Computed values

AlB2-type ZrB2 (space group #191) (applied [0001]–[1-100] shear of +1.5%) was studied in DFT-HSE06, where its wavenumber of the lowest-lying optical phonon at the Brillouin zone centre (negative if imaginary) equals 459.6 cm^-1.
In3As2 (space group #166) was studied in DFT-PBEsol, where its wavenumber of the lowest-lying optical phonon at the Brillouin zone centre (negative if imaginary) equals 62.62 cm^-1.
HgMg3Se3Te (space group #156) ((11-20) in-plane biaxial strain of +2.4%) was studied in DFT-HSE06, where its wavenumber of the lowest-lying optical phonon at the Brillouin zone centre (negative if imaginary) equals 26.95 cm^-1.
Ca2TiO4 (space group #55) was studied in rigid-ion Morse (force field), where its wavenumber of the lowest-lying optical phonon at the Brillouin zone centre (negative if imaginary) equals 131.6 cm^-1.